Within r²SCAN, silicon-doped cubic BN (space group F-43m), 6.25% B-site substitution, 5.3×10²¹ cm⁻³ (neutral dopants in a periodic supercell, undoped r2SCAN lattice parameters, without SOC) (remark: not checked against measurements) is found to have a VBM shift upon doping, with host-core alignment of -0.203 eV, an unfolded spectral weight of the valence band maximum of 99 %, a Si-projected weight of the valence-band edge of 1.3 %, a ΔEC on doping (host-core aligned) of -0.508 eV, a spectral weight retained by the conduction band edge of 98 % and a fraction of the conduction band edge state on silicon of 14 %.
Within HSE06 on r2SCAN+rVV10 geometries, 2H-MoTe2 (P63/mmc) containing 1.6×10²¹ cm⁻³ substitutional S_Te defects (6.25% of Te sites) (non-SOC calculation, bulk layered phase, ordered array of charge-neutral dopants, undoped lattice constants from r2SCAN+rVV10) (remark: not checked against measurements) is found to have a VBM shift upon doping, with host-core alignment of 0.064 eV, an unfolded spectral weight of the valence band maximum of 93 % and a S-projected weight of the valence-band edge of 3.8 %.
Within LAK on r2SCAN geometries, AlAs (F-43m) with Te on 3.12% of the As sites (6.8×10²⁰ cm⁻³) (periodic array of neutral dopants, at the undoped r2SCAN lattice, no spin-orbit coupling) (remark: not checked against measurements) is found to have a VBM shift upon doping, with host-core alignment of -0.049 eV, an unfolded spectral weight of the valence band maximum of 100 %, a Te-projected weight of the valence-band edge of 2.7 %, a ΔEC on doping (host-core aligned) of -0.048 eV, a spectral weight retained by the conduction band edge of 99 % and a fraction of the conduction band edge state on tellurium of 2.9 %.
Within TASK on r2SCAN+rVV10 geometries, 2H-WSe2 (P63/mmc) with Br on 6.25% of the Se sites (2.0×10²¹ cm⁻³) (bulk layered crystal, periodic array of neutral dopants, at the undoped r2SCAN+rVV10 lattice, no spin-orbit coupling) (remark: not checked against measurements) is found to have a VBM shift upon doping, with host-core alignment of -0.070 eV, an unfolded spectral weight of the valence band maximum of 97 %, a Br-projected weight of the valence-band edge of 0.4 %, a ΔEC on doping (host-core aligned) of -0.211 eV, a spectral weight retained by the conduction band edge of 83 % and a fraction of the conduction band edge state on bromine of 3.3 %.
sulfur-doped P6₃mc InN with 2.78% substitution on the nitrogen sublattice (8.9×10²⁰ dopant atoms/cm³) (neutral dopants in a periodic supercell, undoped r2SCAN lattice parameters, without SOC) was studied in HSE06 on r2SCAN geometries (remark: not checked against measurements), where its VBM shift upon doping, with host-core alignment equals -0.047 eV, its unfolded spectral weight of the valence band maximum equals 97 %, its S-projected weight of the valence-band edge equals 0.9 %, its ΔEC on doping (host-core aligned) equals -0.077 eV, its spectral weight retained by the conduction band edge equals 99 % and its fraction of the conduction band edge state on sulfur equals 0.9 %.
Be-doped Si3Ge (P-4m2, 2.08% of Si sites substituted, 7.5×10²⁰ cm⁻³) (ordered (non-random) alloy, ordered array of neutral dopants, site adjacent to 2 Si and 2 Ge atoms, undoped-host r2SCAN cell, site point group C2v, SOC off) was studied in TASK on r2SCAN geometries (remark: not checked against measurements; another form is close in energy, and other methods may prefer it), where its VBM shift upon doping, with host-core alignment equals 0.203 eV, its unfolded spectral weight of the valence band maximum equals 95 %, its Be-projected weight of the valence-band edge equals 2.9 %, its ΔEC on doping (host-core aligned) equals 0.107 eV, its spectral weight retained by the conduction band edge equals 98 % and its fraction of the conduction band edge state on beryllium equals 0.7 %.
Within TASK on r2SCAN geometries, F-43m GaSb containing 5.5×10²⁰ cm⁻³ of P_Sb defects (3.12% of Sb sites) (periodic impurity array (q = 0), undoped r2SCAN+rVV10 latt. params., w/o SOC) (remark: not checked against measurements) is found to have a VBM shift upon doping, with host-core alignment of -0.031 eV, an unfolded spectral weight of the valence band maximum of 98 %, a P-projected weight of the valence-band edge of 1.1 %, a ΔEC on doping (host-core aligned) of -0.076 eV, a spectral weight retained by the conduction band edge of 98 % and a fraction of the conduction band edge state on phosphorus of 3.1 %.
Within HSE06 on r2SCAN geometries, F-43m ZnTe containing 5.6×10²⁰ cm⁻³ of Al_Zn defects (3.12% of Zn sites) (periodic impurity array (q = 0), undoped r2SCAN+rVV10 latt. params., w/o SOC) (remark: not checked against measurements) is found to have a VBM shift upon doping, with host-core alignment of -0.052 eV, an unfolded spectral weight of the valence band maximum of 99 %, an Al-projected weight of the valence-band edge of 0.1 %, a ΔEC on doping (host-core aligned) of -0.098 eV, a spectral weight retained by the conduction band edge of 91 % and a fraction of the conduction band edge state on aluminum of 5.3 %.
Within r²SCAN, beryllium-doped cubic BN (space group F-43m), 3.12% B-site substitution, 2.7×10²¹ cm⁻³ (neutral dopants in a periodic supercell, undoped r2SCAN lattice parameters, without SOC) (remark: not checked against measurements) is found to have a VBM shift upon doping, with host-core alignment of 0.140 eV, an unfolded spectral weight of the valence band maximum of 96 %, a Be-projected weight of the valence-band edge of 1.8 %, a ΔEC on doping (host-core aligned) of 0.113 eV, a spectral weight retained by the conduction band edge of 99 % and a fraction of the conduction band edge state on beryllium of 1.3 %.
the β polymorph of Ga2O3 (C2/m) with 6.3×10²⁰ thallium atoms per cm³ in place of 1.67% of its gallium atoms (neutral dopants periodically arranged on Cs sites with 6-fold oxygen coordination, undoped lattice constants from r2SCAN, SOC omitted) was studied in r²SCAN (remark: not checked against measurements; another form is close in energy, and other methods may prefer it), where its VBM shift upon doping, with host-core alignment equals -0.006 eV, its unfolded spectral weight of the valence band maximum equals 98 %, its Tl-projected weight of the valence-band edge equals 1.2 %, its ΔEC on doping (host-core aligned) equals -0.071 eV, its spectral weight retained by the conduction band edge equals 97 % and its fraction of the conduction band edge state on thallium equals 5.0 %.
2H-WSe2 (P63/mmc) with a substitutional Br_Se density of 6.7×10²⁰ cm⁻³ (2.08% of the Se sublattice) (non-SOC calculation, bulk layered phase, ordered array of charge-neutral dopants, undoped lattice constants from r2SCAN+rVV10) was studied in TASK on r2SCAN+rVV10 geometries (remark: not checked against measurements), where its VBM shift upon doping, with host-core alignment equals -0.029 eV, its unfolded spectral weight of the valence band maximum equals 99 %, its Br-projected weight of the valence-band edge equals 0.2 %, its Ev(minority spin) − Ev(majority spin) equals 0.012 eV, its ΔEC on doping (host-core aligned) equals -0.077 eV and its spectral weight retained by the conduction band edge equals 91 %.
Within r²SCAN, SiGe (F-43m) with Mg on 6.25% of the Si sites (1.5×10²¹ cm⁻³) (ordered alloy, periodic array of neutral dopants, at the undoped r2SCAN lattice, no spin-orbit coupling) (remark: not checked against measurements) is found to have a VBM shift upon doping, with host-core alignment of 0.407 eV, an unfolded spectral weight of the valence band maximum of 75 %, a Mg-projected weight of the valence-band edge of 2.5 %, a ΔEC on doping (host-core aligned) of 0.149 eV, a spectral weight retained by the conduction band edge of 94 % and a fraction of the conduction band edge state on magnesium of 0.8 %.
F-43m AlP containing 7.6×10²⁰ cm⁻³ of Te_P defects (3.12% of P sites) (neutral dopants in a periodic supercell, undoped r2SCAN lattice parameters, without SOC) was studied in HSE06 on r2SCAN geometries (remark: not checked against measurements), where its VBM shift upon doping, with host-core alignment equals -0.037 eV, its unfolded spectral weight of the valence band maximum equals 100 %, its Te-projected weight of the valence-band edge equals 3.8 %, its ΔEC on doping (host-core aligned) equals -0.082 eV, its spectral weight retained by the conduction band edge equals 99 % and its fraction of the conduction band edge state on tellurium equals 2.5 %.
Within HSE06 on r2SCAN geometries, P-substituted InGaZnO4 (R3m, 11.1% of the In sublattice, 1.4×10²¹ cm⁻³) (crystalline, separate Ga and Zn layers, periodic dopants (q = 0, site sym. m), undoped r2SCAN cell, w/o SOC) (remark: not checked against measurements; another form is close in energy, and other methods may prefer it) is found to have a VBM shift upon doping, with host-core alignment of 0.036 eV, an unfolded spectral weight of the valence band maximum of 54 % and a P-projected weight of the valence-band edge of 0.0 %.
Within TASK on r2SCAN geometries, S-doped AlSb (F-43m, 6.25% of Sb sites substituted, 1.1×10²¹ cm⁻³) (periodic impurity array (q = 0), undoped r2SCAN+rVV10 latt. params., w/o SOC) (remark: not checked against measurements; dopant states pin the Fermi level, so the carrier count is an estimate) is found to have a VBM shift upon doping, with host-core alignment of -0.100 eV, an unfolded spectral weight of the valence band maximum of 90 %, a S-projected weight of the valence-band edge of 1.0 %, an Ev(minority spin) − Ev(majority spin) of 0.007 eV, a ΔEC on doping (host-core aligned) of -0.204 eV and a spectral weight retained by the conduction band edge of 52 %.
Within LAK on r2SCAN geometries, InGaZnO4 (space group R3m) with 6.25% Lu substitution on the Ga sublattice (7.7×10²⁰ cm⁻³) (Ga and Zn ordered into separate layers, periodic impurities in the neutral charge state, lattice vectors from r2SCAN before doping, SOC off) (remark: not checked against measurements) is found to have a VBM shift upon doping, with host-core alignment of 0.007 eV, an unfolded spectral weight of the valence band maximum of 99 %, a Lu-projected weight of the valence-band edge of 0.2 %, a ΔEC on doping (host-core aligned) of 0.067 eV, a spectral weight retained by the conduction band edge of 98 % and a fraction of the conduction band edge state on lutetium of 0.9 %.
Within r²SCAN, cubic BN (F-43m) with Si on 3.12% of the N sites (2.7×10²¹ cm⁻³) (periodic array of neutral dopants, at the undoped r2SCAN lattice, site symmetry 3m, no spin-orbit coupling) (remark: not checked against measurements; another form is close in energy, and other methods may prefer it) is found to have a VBM shift upon doping, with host-core alignment of -0.414 eV, an unfolded spectral weight of the valence band maximum of 69 %, a Si-projected weight of the valence-band edge of 2.8 %, an Ev(minority spin) − Ev(majority spin) of 0.065 eV, a ΔEC on doping (host-core aligned) of 0.000 eV and a spectral weight retained by the conduction band edge of 96 %.
Ga_Zn-doped MgZnO2 (Pmc2_1, 3.12% of Zn sites, 6.6×10^20 cm^-3) (ordered alloy phase, periodic dopants in the neutral charge state, undoped r2SCAN lattice vectors, spin-orbit effects omitted) was studied in TASK on r2SCAN geometries (remark: not checked against measurements), where its VBM shift upon doping, with host-core alignment equals -0.007 eV, its unfolded spectral weight of the valence band maximum equals 94 %, its Ga-projected weight of the valence-band edge equals 0.0 %, its ΔEC on doping (host-core aligned) equals -0.105 eV, its spectral weight retained by the conduction band edge equals 99 % and its fraction of the conduction band edge state on gallium equals 2.8 %.
Within TASK on r2SCAN geometries, S-doped BAs (F-43m, 6.25% of As sites substituted, 2.3×10²¹ cm⁻³) (neutral dopants in a periodic supercell, undoped r2SCAN lattice parameters, without SOC) (remark: not checked against measurements) is found to have a VBM shift upon doping, with host-core alignment of -0.185 eV, an unfolded spectral weight of the valence band maximum of 97 %, a S-projected weight of the valence-band edge of 2.5 %, a ΔEC on doping (host-core aligned) of -0.195 eV, a spectral weight retained by the conduction band edge of 96 % and a fraction of the conduction band edge state on sulfur of 7.9 %.